* ZrNbCN in P3m1, Hf substituting for Zr (site 3 of 3), 1 in 12: r2SCAN meta-GGA density of states N(E) averaged over approximately EF ± 0.4 eV 0.259 states/eV per atom
* LiVSe2 in R3m, (11-20) surface, 10.1 Å film: HSE06 hybrid DFT electron affinity 4.23 eV
* MnPt4PdAs in P4/mmm, #123, chromium replacing manganese, substitution level 1/4: MACE-MPA-0 (machine-learned potential) ΔE_sub 0.78 eV
* Ti9InGa2N3 in P-3m1, #164: vdW-DF-cx density of states N(E) averaged over approximately EF ± 0.4 eV 1.060 states/eV per atom
* SrGa2Al in Pnma, #62: HSE06 hybrid DFT density of states N(E) averaged over approximately EF ± 0.4 eV 0.249 states/eV per atom
* YZn6Ga2 in P4/mmm, #123, neutral gallium on the yttrium site, supercell of 36 atoms: DFT-LDA density of states N(E) averaged over approximately EF ± 0.4 eV 0.269 states/eV per atom
* (001) CdO surface in Pm-3n, #223, t_film = 11.4 Å: HSE06 hybrid DFT electron affinity 4.93 eV
* BaAuGe in P63/mmc, neutral Ge interstitial, 24-atom cell, from the pure elements: r2SCAN meta-GGA (remark: doubtful) formation energy 0.27 eV
* SrIn2SnO6 in R3, #146: B1WC theoretical largest energy gap near the Fermi level 2.770 eV, theoretical energy gap between occupied and unoccupied states 2.770 eV
* (010) CaZrO3 surface in Cmcm, #63, t_film = 15.5 Å: HSE06 hybrid DFT theoretical lowest direct band-gap energy E_dir 2.668 eV
* (010) Sr2ZrO4 surface in Pbam, #55, t_film = 15.3 Å: HSE06 hybrid DFT ⟨dNN⟩ 2.189 Å, slab thickness between the outermost nuclei 13.84 Å, shortest interatomic distance d_min 2.034 Å
* Nb3VGa2C2 in P3m1, (11-20) surface, 7.7 Å film: r2SCAN meta-GGA theoretical band gap Eg 0.00 eV